Calculated properties

DFT (LDA) run on Te2Se (space group R3m), at 0.5 GPa finished: mean atomic volume = 28 Å³ per atom
DFT-PBEsol run on PbZn3SSe3 (space group Cm) finished: E_form = -0.5 eV/atom
AM05 run on L12 PtCu3, (001) biaxial strain, ε = +2.4% (remark: without LO-TO splitting) finished: highest-frequency Γ mode without LO–TO splitting = 246 1/cm
DFT (r2SCAN) run on LaLuV2O8 (space group I-4m2) (remark: without LO-TO splitting) finished: highest-frequency Γ mode without LO–TO splitting = 915 1/cm